With r2SCAN, we obtain for CsYCdF6 [Imma] a shortest Cd–F distance of 2.16 Å, a shortest Y–F distance of 2.16 Å and a shortest Cs–F distance of 2.90 Å.
Calculations on Ta6CrPt [I4/mmm] with r2SCAN yield a shortest Ta–Cr distance of 2.77 Å, a shortest Ta–Pt distance of 2.77 Å and a Ta–Ta nearest-neighbor distance of 2.81 Å.
With r2SCAN, we obtain for Mn(O2)2 [P2/m] an O–O nearest-neighbor distance of 1.33 Å and a shortest Mn–O distance of 1.89 Å.
With r2SCAN, we obtain for Pd2Pt5Si3 [Cmc21] a shortest Pt–Si distance of 2.33 Å and a shortest Pd–Si distance of 2.43 Å.
Calculations on Li2CrVO4 [P2/m] with r2SCAN+U yield a shortest Cr–O distance of 2.00 Å, a shortest V–O distance of 2.01 Å and a shortest Li–O distance of 2.10 Å.
With r2SCAN, we obtain for Ru5Ga6 [Immm] a shortest Ru–Ga distance of 2.53 Å.
With r2SCAN, we obtain for V2W3Ru [I41/amd] a V–V nearest-neighbor distance of 2.65 Å, a shortest V–W distance of 2.65 Å, a W–W nearest-neighbor distance of 2.66 Å and a shortest W–Ru distance of 2.68 Å.
Calculations on La8Co3Pt2 [C2/m] with r2SCAN yield a shortest La–Co distance of 2.67 Å and a shortest La–Pt distance of 3.01 Å.
Calculations on Rb2Na2CmO4 [C2/m] with r2SCAN yield a minimum Cm–O interatomic distance of 2.14 Å, a shortest Na–O distance of 2.23 Å and a shortest Rb–O distance of 2.74 Å.
Calculations on CsFeGaF6 [Imma] with r2SCAN+U yield a shortest Ga–F distance of 1.87 Å, a shortest Fe–F distance of 2.00 Å and a shortest Cs–F distance of 3.12 Å.
With r2SCAN, we obtain for InS2BrO8 [C2/m] a shortest S–O distance of 1.46 Å, a shortest Br–O distance of 2.06 Å and a shortest In–O distance of 2.11 Å.
Calculations on HfPd6Te [P4/mmm] with r2SCAN yield a shortest Hf–Pd distance of 2.78 Å, a Pd–Pd nearest-neighbor distance of 2.78 Å and a shortest Pd–Te distance of 2.83 Å.
With r2SCAN+rVV10, we obtain for BaCeAgSe3 [Cmcm] a shortest Ag–Se distance of 2.63 Å, a shortest Ce–Se distance of 2.97 Å and a shortest Ba–Se distance of 3.23 Å.
Calculations on ScPtB4 [Pbam] with r2SCAN yield a B–B nearest-neighbor distance of 1.66 Å, a shortest Pt–B distance of 2.22 Å and a shortest Sc–B distance of 2.55 Å.
Calculations on KLiWO4 [Cc] with r2SCAN yield a shortest W–O distance of 1.78 Å, a shortest Li–O distance of 1.90 Å and a shortest K–O distance of 2.74 Å.
With r2SCAN, we obtain for La3YCu2O8 [P4mm] a shortest Cu–O distance of 1.98 Å, a shortest Y–O distance of 2.27 Å and a shortest La–O distance of 2.36 Å.
With r2SCAN+rVV10, we obtain for K3YI6 [R-3] a shortest Y–I distance of 3.02 Å and a shortest K–I distance of 3.43 Å.
Calculations on CsMn2GeI8 [C2/m] with r2SCAN+U+rVV10 yield a shortest Mn–I distance of 2.65 Å, a shortest Ge–I distance of 2.86 Å and a shortest Cs–I distance of 3.81 Å.
Calculations on Cs4SrSn3Te9 [R3] with r2SCAN+rVV10 yield a shortest Sn–Te distance of 2.71 Å, a shortest Sr–Te distance of 3.33 Å and a shortest Cs–Te distance of 3.90 Å.
Calculations on TlCd2SbO6 [R3] with r2SCAN yield a shortest Sb–O distance of 1.98 Å, a shortest Tl–O distance of 2.20 Å and a shortest Cd–O distance of 2.21 Å.
Calculations on CsTl2PbCl5 [Immm] with r2SCAN+rVV10 yield a shortest Pb–Cl distance of 2.73 Å, a shortest Tl–Cl distance of 3.01 Å and a shortest Cs–Cl distance of 3.78 Å.
With r2SCAN, we obtain for ScZr2Cu4Si4 [Immm] a shortest Cu–Si distance of 2.35 Å, a shortest Sc–Si distance of 2.79 Å and a shortest Zr–Si distance of 2.83 Å.
With r2SCAN, we obtain for YRh4Si2 [Pnma] a shortest Rh–Si distance of 2.32 Å and a shortest Y–Rh distance of 2.76 Å.
With r2SCAN, we obtain for Y5Ru2Bi [I4/mcm] a shortest Y–Ru distance of 2.87 Å and a shortest Y–Bi distance of 3.35 Å.